crystal; space group; system; functional; remark; result
isolated Ru adatom at the A-type step (square microfacet) of Ru(0001), with every third edge site occupied by Ni; -; -; transition-state theory on PBEsol; "the same calculation in r2SCAN+rVV10 missed its lab check on barriers; functionals disagree on its spin; the added element's arrangement is assumed"; "step-edge diffusion hop rate per path along the lower side of the step at 25 °C 1.1e-14 s⁻¹; step-edge diffusion hop rate per path along the lower side of the step at 100 °C 2.9e-09 s⁻¹; step-edge diffusion hop rate per path along the lower side of the step at 250 °C 0.0042 s⁻¹; step-edge diffusion hop rate per path along the lower side of the step at 400 °C 11 s⁻¹"
cubic yttrium oxide; Ia-3; Si atom occupying an Y lattice site, +2 charge state, C1 symmetry, close to C2; RPBE at r²SCAN's lattice; -; interatomic distance d_Si–O from the defect Si, averaged over 4 adjacent O atoms 1.696 Å